[RPBE//rev-vdW-DF2] NH2 adsorbed on Ru(10-15) precovered with 1.2 dmpd per nm², 1.69 nm² cell, dmpd: 2,4-dimethylpentadienyl (remark: the same calculation in rev-vdW-DF2 missed its lab check on clean surfaces): formation energy referenced to gas-phase NH3 and H2 = -0.67 eV
[rev-vdW-DF2] SiH3SiHSiH3/N(CH3)2-covered tetragonal WSi2(112) (Si-terminated, 4.0 N(CH3)2/nm²), cell cross-section 1.24 nm^2 (remark: this method missed its lab check on clean surfaces): formation energy referenced to gas-phase SiH4 and H2 = -0.10 eV, weakening of adsorption relative to the clean surface (positive if weaker) = 1.03 eV
[r²SCAN+rVV10//rev-vdW-DF2] SiHCl2 adsorbed on Co/Si-terminated CoSi(100) precovered with 8.5 Cl per nm², 1.17 nm² cell (remark: the same calculation in rev-vdW-DF2 missed its lab check on clean surfaces; the surface itself rearranges; the energy of spin polarization is rev-vdW-DF2's; the slab's lower magnetic state isn't used): E_form (ref. HCl(g), SiH4(g), H2(g)) = -0.97 eV, weakening of adsorption relative to the clean surface (positive if weaker) = 2.44 eV
[r²SCAN+rVV10//rev-vdW-DF2] CH2C(O)CHC(CH2)O* on Rh(100) (remark: the same calculation in rev-vdW-DF2 missed its lab check): E_form (ref. CH4(g), H2O(g), H2(g)) = 4.12 eV
[HISS] interstitial O near the monoclinic HfO2(001)/amorphous SiO2 interface, 0.3 Å into the monoclinic HfO2 from interface 2, bonded to 2 O at charge +2, bonded to 2 Hf + 1 Si at charge -2, Fermi level at the VBM of monoclinic HfO2, against O2 molecules (remark: one site in one model; the defect moves or rebonds away from this site; its depth differs with its charge; not checked against measurements): E_form(q = +1) = -1.56 eV
[r²SCAN] silicon vacancy (V_Si) in the vicinity of the Si(001)-Al2O3 interface, 8.6 Å into the Si from interface 1, upper (001) face of Si against Al2O3, site bonded to 4 Si, EF at the Si VBM, vs. Si (remark: one site in one model; the defect moves or rebonds away from this site; not checked against measurements): E_form(q = -1) = 4.32 eV
[HSE06] an In vacancy near the interface of pseudomorphic In0.5Ga0.5As on InP(001), 5.1 Å into the In0.5Ga0.5As from interface 1, at a site bonded to 4 As, Fermi level at the VBM of In0.5Ga0.5As, against tetragonal In (remark: one site in one model; the defect moves or rebonds away from this site; a hybrid's energy for a metal is a doubtful reference; not checked against measurements): E_form(q = +3) = 2.79 eV, E_form(q = +2) = 3.07 eV, E_form(q = 0) = 3.64 eV
[rev-vdW-DF2] N(CH3)2 adsorbed on the Al/Cu-terminated (001) surface of η2-CuAl, indexed with b < c < a (remark: this method missed its lab check): E_form (ref. CH4(g), NH3(g), H2(g)) = 0.72 eV
[HSE06] interstitial H near the interface of SiO2 on the polar faces of GaN, 1.2 Å into the GaN from interface 1, the Ga face, (0001), of GaN against SiO2, bonded to 1 N at charge +1, bonded to 1 Ga at charge -1, Fermi level at the VBM of GaN, against H2 molecules (remark: one site in one model; not checked against measurements): E_form(q = +1) = -1.20 eV